{"formula": "zincblende ZnS", "case": "Cu-for-Zn substitution (CuZn), charge -1, atom: Zn with 4 S at 2.30 to 2.35 Å, 3.8 Å from the defect", "xc": "r2SCAN", "QTAIM atomic charge of Zn in the ground state [e]": 0.93, "Δq_Bader(Zn) relative to the pristine bulk [e]": -0.01}
{"formula": "CoSi2", "sg": "Fm-3m, No. 225", "case": "vacancy-mediated Zn diffusion, substitutional on the Si site, paired with V_Si", "xc": "r2SCAN", "remark": "a structure wasn't relaxed in its final electronic state", "net atomic charge of Zn from Bader analysis, lowest-energy state [e]": 0.35, "μ(Zn) in the lowest-energy state [μB]": 0, "ΔV_rel (ground state) [Å3]": -3.2, "d_min(Zn-Co) in the lowest-energy configuration [Å]": 2.41, "d_min(Zn-Si) in the lowest-energy configuration [Å]": 2.55}
{"formula": "Zn_i in a-SiBCN:H (8% H)", "case": "charge state 0, averaged over cells", "xc": "r2SCAN", "remark": "the glass is a bond-switching model", "Bader net charge q_B of Zn at the top of the migration barrier [e]": 0.55, "total magnetic moment at the transition state of migration [μB]": 0.0, "closest-atom distance from Zn in the transition-state configuration for migration [Å]": 2.09, "deformation energy of the glass at the diffusion transition state [eV]": 2.38}
{"formula": "CuAu-type GaInAs2", "case": "Zn-for-Ga substitution adjacent to a S-for-As substitution (ZnGa–SAs), In and Ga in alternate (001) planes (the real alloy is mostly random), charge 0, atom: Zn with 3 As at 2.45 to 2.46 Å and 1 S at 2.58 Å, part of the defect", "xc": "r2SCAN", "QTAIM atomic charge of Zn in the ground state [e]": 0.65}
{"formula": "Ni3Si", "sg": "Pm-3m, No. 221", "case": "diffusion of interstitial Zn", "xc": "r2SCAN", "Bader charge on Zn at the saddle point [e]": -0.09, "local magnetic moment on Zn in the transition state [μB]": 0, "relaxation volume at the saddle point [Å3]": 22.3, "shortest Zn-Ni interatomic distance at the saddle point [Å]": 2.12, "shortest Zn-Si interatomic distance at the saddle point [Å]": 2.25}
{"formula": "bare wurtzite ZnO(10-10) surface", "case": "surface Zn atom (bonded to 3 O, and to O of the adsorbate; 0.1 Å above the adsorbate-free surface's top heavy atom) beside intact adsorbed HCOOH, surface coverage 0.75 nm⁻²", "xc": "r²SCAN on r²SCAN+rVV10 geometries", "remark": "at best metastable, as a reacted form is lower", "Q_Bader of Zn (ground state) [e]": 1.32, "QTAIM charge of Zn in the presence of the core hole, including the hole's charge [e]": 1.91}
{"formula": "Ti2CN", "sg": "I41/amd, No. 141", "case": "diffusion of interstitial Zn, ordered alloy", "xc": "r2SCAN", "net atomic charge of Zn from Bader analysis, lowest-energy state [e]": 0.66, "μ(Zn) in the lowest-energy state [μB]": 0, "ΔV_rel (ground state) [Å3]": 19.3, "d_min(Zn-N) in the lowest-energy configuration [Å]": 1.92, "d_min(Zn-C) in the lowest-energy configuration [Å]": 1.94, "d_min(Zn-Ti) in the lowest-energy configuration [Å]": 2.22}
{"formula": "amorphous Ti35Al15N50 with one added Zn atom", "case": "largest-void insertion with ionic relaxation, mean of the per-site values", "xc": "r2SCAN", "remark": "a learned potential made the glass", "net Bader charge on Zn in the relaxed resting position [e]": 0.49, "atomic volume of Zn at its relaxed site from Bader analysis [Å3]": 13.7, "magnetic moment on Zn at its relaxed site [μB]": 0, "distance from Zn to its nearest neighbor at rest [Å]": 2.04}